According to r2SCAN+U+rVV10, monoclinic CoO2H2 (001) (space group C2/m) (H termination above O, from the bulk band edges) has an ionization energy of 3.32 eV.

At the r2SCAN+U level, the (201) surface of Li2FeBr4 (space group Cmmm) (ending in Br over Li2FeBr2, from the bulk band edges) shows an ionization energy of 6.53 eV.

According to r²SCAN, the (01-11) surface of hexagonal Y2O2S (space group P-3m1) (ending in O over Y, from the bulk band edges) has an ionization energy of 5.63 eV.

According to HSE06, monoclinic C10H14N2O8P2Zn2 (10-2) (space group P2_1/c) (H (out of ZnH) termination above C (out of CPO), N, H, C and H, from the bulk band edges) has an ionization energy of 7.51 eV.

According to HSE06, the (10-1) surface of C3H6N7NaO2 (space group C2/c) (ending in half a plane of Na over N, from the bulk band edges) has an ionization energy of 7.01 eV.

According to r2SCAN+rVV10, cubic BiAuCaSr (110) (space group F-43m) (BiAuCaSr termination above BiAuCaSr, from the bulk band edges) has an ionization energy of 3.31 eV.

According to r²SCAN, the (100) surface of KGaCr2O8 (space group C2/m) (ending in O over O and Cr, from the bulk band edges) has an ionization energy of 8.78 eV.

At the HSE06 level, rhombohedral InAuO2 (01-15) (space group R-3m) (half a layer of Au termination above O, from the bulk band edges) shows an ionization energy of 5.38 eV.

At the HSE06 level, cubic PtAsP (210) (space group P2_13) (P termination above half a layer of Pt, As, As and As, from the bulk band edges) shows an ionization energy of 5.57 eV.

At the r2SCAN+rVV10 level, the (201) face of bismuthinite (Bi2S3) (space group Pnma) (S termination above 2 Bi, from the bulk band edges) shows an ionization energy of 5.74 eV.

At the r²SCAN level, the (10-17) surface of BaB2O4 (space group R-3c) (ending in O over O (out of BO), B, BaO2, B (out of BO) and 2 O, from the bulk band edges) shows an ionization energy of 6.76 eV.

According to r²SCAN, the (010) surface of beta-Ga2Se3 (space group Cc) (ending in half a plane of Ga2Se2 over GaSe, from the bulk band edges) has an ionization energy of 6.19 eV.

At the HSE06 level, monoclinic Ti2ThO6 (31-1) (space group C2/c) (2 O termination above O, from the bulk band edges) shows an ionization energy of 7.85 eV.

At the r²SCAN level, trigonal Hf2CN4 (10-10) (space group P-3m1) (half a layer of CN2 termination above HfN, from the bulk band edges) shows an ionization energy of 5.29 eV.

According to r2SCAN+U+rVV10, the (110) surface of Cs3CoBr5 (space group I4/mcm) (ending in Cs over 2 Br, from the bulk band edges) has an ionization energy of 5.84 eV.

According to r2SCAN+rVV10, the (201) surface of SeO2 (space group P42/mbc) (ending in O over Se, from the bulk band edges) has an ionization energy of 7.69 eV.